First-principles data

## copper cadmium germanium selenide (#7)
r2SCAN with spin–orbit coupling results
spin-orbit split-off energy: 0.14 eV
SOC-induced valence-band spin splitting: 0.00 meV
α (VB spin splitting): 0.09 eV Å
energy separation of the spin-split conduction bands: 0.00 meV
conduction-band spin-splitting coefficient α: 0.16 eV Å

## scandium trifluoride (#221)
r2SCAN with spin–orbit coupling results
spin-orbit split-off energy: 0.032 eV
SOC-induced valence-band spin splitting: 0.00 meV
α (VB spin splitting): 0.00 eV Å
conduction-band split-off energy: 0.022 eV
energy separation of the spin-split conduction bands: 0.00 meV